Calculated properties

HSE06 run on O₃RaSn (space group R-3m) finished: calculated band gap = 3.6 eV
DD-r²SCANH with spin-orbit coupling run on B₂CaO₆Sn (space group R-3) finished: calculated band gap = 7.8 eV
DD-r²SCANH with spin-orbit coupling run on HgMg₄Se₅ (space group R3m) finished: calculated band gap = 2.1 eV
DD-r²SCANH with spin-orbit coupling run on BeMgP₄Sn₂ (space group I-4) finished: calculated band gap = 1.9 eV
G0W0 with spin-orbit coupling run on HfMgN₂ (space group I4₁/amd) finished: calculated band gap = 1.9 eV
HSE06 run on calcium metaborate(I) finished: calculated band gap = 7.1 eV
r2SCAN run on In₂SnSrZn (space group I4mm) finished: calculated band gap = 0.0 eV
r²SCANh run on CuMg2InSe4 (space group I-42m) finished: calculated band gap = 1.8 eV